CeY2In3 (space group P4/mmm) was studied in DFT-HSE06, where its calculated bandgap equals 0.00 eV. Within MS-PBEl, cadmium substituting for mercury in montroydite (HgO) (space group Pnma) (1-in-16 replacement) (remark: doubtful: it includes the strain energy of another functional's geometry) is found to have a substitution energy E_sub of -1.00 eV.